## K2TeCl4Br2 (I4/mmm)
OFR2 results
calculated VBM–CBM gap: 2.06 eV

## Cs3SO4H (P-43m), +1% uniaxial strain along [111]
PBEsol results
calculated VBM–CBM gap: 2.55 eV

## TiSn2 (#70)
r2SCAN results
calculated VBM–CBM gap: 0.00 eV

## Pb4SnSe2Te3 (#166)
r2SCAN results
calculated VBM–CBM gap: 0.61 eV

## hafnon (HfSiO4), [001] axis strained by +1%, remaining dimensions unchanged
GAM results
calculated VBM–CBM gap: 5.20 eV
experimental value: unstrained HfSiO4 (amorphous): band gap = 6.0 eV

## NaFeO6I (#149), at 5 gigapascals
HSE06 results
calculated VBM–CBM gap: 2.85 eV

## ZrNiGe (#62)
PBEsol results
calculated VBM–CBM gap: 0.00 eV

## Sr2Au4AgSn3 (#115), (001) in-plane biaxial strain of +2%
HSE06 results
calculated VBM–CBM gap: 0.00 eV

## C9H9NO2 (P-1), +1.2% biaxial strain in the (001) plane
HSE06+D3 results
calculated VBM–CBM gap: 4.10 eV

## PtCu6Ge (#187)
r2SCAN results
calculated VBM–CBM gap: 0.00 eV

## PbZn2S3 (#156)
HSE06 results
calculated VBM–CBM gap: 1.64 eV

## La2CF2 (#166)
r2SCANh results
calculated VBM–CBM gap: 1.54 eV

## VSi (#225)
PBEsol+DMFT results
calculated VBM–CBM gap: 0.00 eV

## Sr2HgGe (#225)
r2SCAN results
remark: doubtful: the gap is so narrow that the bands may be crossed or inverted
calculated VBM–CBM gap: 0.14 eV

## RhCu2Al4 (#65), +2% equibiaxial strain in (001), other strain components zero
MS-PBEl results
calculated VBM–CBM gap: 0.00 eV

## PbGe3Si14C2 (Pm), -1% biaxial strain in the (100) plane
PBEsol results
calculated VBM–CBM gap: 0.00 eV

## ordered Sc0.25In0.5Ga0.25N (#65)
HSE06 results
calculated VBM–CBM gap: 1.98 eV

## SiPd2 (I4/mmm), +3.38% shear strain between [100] and [001]
PBEsol+DMFT results
calculated VBM–CBM gap: 0.00 eV
experimental value: unstrained SiPd2 (P-62m): band gap = 0 eV (a metal, no gap)

## CO2 (Pa-3)
DD-RSH-CAM results
calculated VBM–CBM gap: 12.68 eV

## ordered Mg0.75Hg0.25S0.25Se0.75 (#6)
M06-HF results
calculated VBM–CBM gap: 6.87 eV

## MgSnCl6 (#149)
HSE06 results
calculated VBM–CBM gap: 3.16 eV

## Ba2CuO2Cl2 (I4/mmm), on the lattice of Sr2CuO2Cl2
PBEsol+DMFT results
calculated VBM–CBM gap: 0.90 eV

## Hf2MnRh (#123)
PBEsol+DMFT results
calculated VBM–CBM gap: 0.00 eV

## ZnWO4 (#88)
PBE0 results
calculated VBM–CBM gap: 4.14 eV